{"formula": "Ca2Ni4Ga3Ge", "sg": "P-4m2", "xc": "r2SCAN meta-GGA", "magnitude of CQ(Ge) [MHz]": 26.7, "highest NQR transition frequency for Ge [MHz]": 4.45}
{"formula": "SrGaS₃", "sg": "P1̄, #2", "xc": "r2SCAN meta-GGA", "magnitude of CQ(Ga) [MHz]": 28.4, "highest NQR transition frequency for Ga [MHz]": 15.3}
{"formula": "CaYbC₂Br", "sg": "P1̄, #2", "xc": "r2SCAN meta-GGA", "magnitude of CQ(Br) [MHz]": 24.7, "highest NQR transition frequency for Br [MHz]": 13.2}
{"formula": "BaPd₃Sb", "sg": "Imma, #74", "xc": "r2SCAN meta-GGA", "magnitude of CQ(Sb) [MHz]": 141, "highest NQR transition frequency for Sb [MHz]": 42.0}